With PET-OMat-S (machine-learned potential), we obtain for trigonal potassium aluminum molybdate (KAlMo2O8) in P-3m1 (biaxial ε_∥ = -1.2%, (0001) plane) a strain energy E_s of 2.405 meV atom⁻¹ and a mean in-plane normal stress in the tension-positive convention of -1.931 GPa. Calculations on hexagonal ordered Ru2Ge0.5Si0.5 in P-6m2 with r2SCAN yield a density of states N(E) averaged over approximately E_F ± 0.2 eV of 0.890 states/eV per atom, a spin polarization near E_F of -48.76 % and a maximum atom-resolved spin moment of 1.076 μ_B. Calculations on monoclinic ordered W0.625Mo0.375 in P2 with SevenNet-0 (machine-learned potential) yield a G_Hill of 24.34 GPa, a Hill Young's modulus E_H of 71.05 GPa, a ν_H of 0.459, a longitudinal sound speed in the polycrystalline material of 4.568 km/s, a polycrystalline transverse sound velocity of 1.253 km/s and a Debye characteristic temperature from elastic data of 168.3 K. Calculations on Cs2AgYF6 in Fm-3m with PBEsol yield a calculated bandgap energy of 3.16 eV. Calculations on Pb2TiHfO6 in P4/mmm with PBEsol yield a formation energy from the elements of -2.50 eV/atom. With PET-OMAD-S (machine-learned potential), we obtain for TlBPAs in R3m (-1% biaxial strain in the (11-20) plane) a volume of 19.5 Å^3/atom. Calculations on Ru4SiGe3 in R3 with AM05 (remark: doubtful: it includes the strain energy of another functional's geometry) yield a formation energy from the elements of -0.40 eV/atom. With r2SCAN, we obtain for orthorhombic SrCa2MgSn2 intermetallic in Pmn2_1 (remark: doubtful: it includes the strain energy of another functional's geometry) a formation energy from the elements of -0.59 eV/atom. With PET-OMAD-S+D3(BJ) (machine-learned potential), we obtain for tetragonal lutetium tantalate (LuTaO4) in P-4m2 (remark: without LO-TO splitting) a highest phonon wavenumber at q = 0 (without LO–TO splitting) of 628 cm^-1. Calculations on trigonal Zn5CdSe3Te3 in P3m1 with WC yield a formation energy from the elements of -0.39 eV/atom. With PBE, we obtain for rhombohedral HgCdAsBr in R3m a calculated bandgap energy of 0.00 eV. Calculations on hexagonal LuAP (LuAlO3) in P6_3/mmc with r²SCAN+rVV10 yield an electron effective mass of 0.38 mₑ.